DFT results

GeReF8 (space group Amm2, #38) by r2SCAN+rVV10 -> largest atomic moment 1.30 μB, magnetisation 0.00 T, lead of parallel spins over the best other order -176 meV per magnetic atom
Sr2La2Cu3O10 (space group I4/mmm, #139) by DFT-r2SCAN -> largest atomic moment 0.54 μB, magnetisation 0.00 T, size of the spin polarisation at Fermi level 0.0 %, lead of parallel spins over the best other order -9.7 meV per magnetic atom
Mn6As2Se3 (space group R3m, #160) by r2SCAN+rVV10 -> largest atomic moment 4.33 μB, magnetisation 0.00 T, lead of parallel spins over the best other order -331 meV per magnetic atom
NdFeGe3 (space group I4mm, #107) by DFT-r2SCAN (remark: 4f moments left out) -> largest atomic moment 1.46 μB, magnetisation 0.12 T, size of the spin polarisation at Fermi level 0.0 %, lead of parallel spins over the best other order 23 meV per magnetic atom
CrWF6 (space group I4/m) by r2SCAN+U -> largest atomic moment 2.36 μB, magnetisation 0.00 T, lead of parallel spins over the best other order -56 meV per magnetic atom
Mn2Nb(CN)8 (space group P422, #89) by DFT-r2SCAN -> largest atomic moment 3.95 μB, magnetisation 0.25 T, lead of parallel spins over the best other order 153 meV per magnetic atom
CePtSi (space group I41md, #109) by DFT-PBE -> largest atomic moment 0.43 μB, magnetisation 0.09 T, size of the spin polarisation at Fermi level 35 %, lead of parallel spins over the best other order 2 meV per magnetic atom
Li3TiCl6 (space group P4/nmm, #129) by DFT-r2SCAN -> largest atomic moment 0.77 μB, magnetisation 0.00 T, lead of parallel spins over the best other order -24.6 meV per magnetic atom
Zr2Ni9Ir (space group P-4m2, #115) by DFT-r2SCAN -> largest atomic moment 0.80 μB, magnetisation 0.27 T, size of the spin polarisation at Fermi level 40 %, lead of parallel spins over the best other order 163 meV per magnetic atom
GdInBi (space group P4/nmm, #129) by DFT-PBE -> largest atomic moment 6.93 μB, magnetisation 0.00 T, size of the spin polarisation at Fermi level 0.0 %, lead of parallel spins over the best other order -3 meV per magnetic atom
EuAgIn (space group Imm2, #44) by DFT-r2SCAN -> largest atomic moment 6.88 μB, magnetisation 0.00 T, size of the spin polarisation at Fermi level 0.0 %, lead of parallel spins over the best other order -10 meV per magnetic atom
Ca3Fe2O5Br2 (space group Cmmm, #65) by r2SCAN+rVV10 -> largest atomic moment 3.58 μB, magnetisation 0.00 T, lead of parallel spins over the best other order -364 meV per magnetic atom
Fe8P (space group R-3, #148) by DFT-r2SCAN -> largest atomic moment 2.74 μB, magnetisation 2.32 T, size of the spin polarisation at Fermi level 39 %, lead of parallel spins over the best other order 220 meV per magnetic atom
CdFeO3 (space group Pnma, #62) by r2SCAN+U -> largest atomic moment 3.52 μB, magnetisation 0.88 T, size of the spin polarisation at Fermi level 100 %, lead of parallel spins over the best other order 15 meV per magnetic atom
NaVI3 (space group R3c, #161) by r2SCAN+U+rVV10 -> largest atomic moment 2.71 μB, magnetisation 0.21 T, lead of parallel spins over the best other order 1.5 meV per magnetic atom
CsCaCo2O6 (space group Fm-3m, #225) by DFT-r2SCAN -> largest atomic moment 2.24 μB, magnetisation 0.72 T, size of the spin polarisation at Fermi level 56 %, lead of parallel spins over the best other order 21 meV per magnetic atom
RuBe2 (space group P63/mmc) by DFT-r2SCAN -> largest atomic moment 0.32 μB, magnetisation 0.13 T, size of the spin polarisation at Fermi level 18 %, lead of parallel spins over the best other order 1 meV per magnetic atom
MnFe6As (space group I4/mmm) by DFT-r2SCAN -> largest atomic moment 2.99 μB, magnetisation 2.21 T, size of the spin polarisation at Fermi level 4 %, lead of parallel spins over the best other order 27.9 meV per magnetic atom
V3BrCl5 (space group P31m, #157) by DFT-r2SCAN -> largest atomic moment 2.45 μB, magnetisation 0.00 T, lead of parallel spins over the best other order -42 meV per magnetic atom
K2WTcO6 (space group P-6m2) by DFT-r2SCAN -> largest atomic moment 1.30 μB, magnetisation 0.00 T, lead of parallel spins over the best other order -147 meV per magnetic atom
perovskite MnVO3 (space group Pnma) by r2SCAN+U -> largest atomic moment 4.14 μB, magnetisation 0.00 T, lead of parallel spins over the best other order -10 meV per magnetic atom
KGdGeSe4 (space group P21, #4) by r2SCAN+rVV10 -> largest atomic moment 7.00 μB, magnetisation 0.00 T, lead of parallel spins over the best other order 0.0 meV per magnetic atom
Gd8MgZn (space group P4/mmm, #123) by DFT-PBE -> largest atomic moment 7.25 μB, magnetisation 1.16 T, size of the spin polarisation at Fermi level 4 %, lead of parallel spins over the best other order -22 meV per magnetic atom
KO3 (space group P21) by DFT-r2SCAN -> largest atomic moment 0.29 μB, magnetisation 0.00 T, lead of parallel spins over the best other order -1 meV per magnetic atom
CsAgMnF6 (space group F-43m, #216) by r2SCAN+U -> largest atomic moment 2.59 μB, magnetisation 0.00 T, lead of parallel spins over the best other order -1.8 meV per magnetic atom
LiMn5O6 (space group P-1, #2) by r2SCAN+U -> largest atomic moment 4.11 μB, magnetisation 0.00 T, size of the spin polarisation at Fermi level 0.0 %, lead of parallel spins over the best other order -41 meV per magnetic atom
Ag2CuFeO4 (space group P2/m, #10) by r2SCAN+U -> largest atomic moment 4.00 μB
Li2AlMoO4 (space group P2/c, #13) by r2SCAN+U -> largest atomic moment 1.47 μB, magnetisation 0.00 T, lead of parallel spins over the best other order -705 meV per magnetic atom
TmFeO3 (space group Pnma) by DFT-r2SCAN (remark: 4f moments left out) -> largest atomic moment 3.80 μB, magnetisation 0.00 T, lead of parallel spins over the best other order -278 meV per magnetic atom; vs measured: saturation magnetisation 0.0141 T (orthoferrite, weak net moment of canted antiferromagnet)
LiTiF3 (space group Fddd) by r2SCAN+U -> largest atomic moment 1.37 μB, magnetisation 0.00 T, lead of parallel spins over the best other order -56 meV per magnetic atom
Nb2MnB2 (space group P4/mbm) by DFT-r2SCAN -> largest atomic moment 2.31 μB, magnetisation 0.00 T, size of the spin polarisation at Fermi level 0.0 %, lead of parallel spins over the best other order -15 meV per magnetic atom
Mg2NiMn3O8 (space group C2/m) by DFT-r2SCAN -> largest atomic moment 4.01 μB, magnetisation 0.24 T, lead of parallel spins over the best other order -98 meV per magnetic atom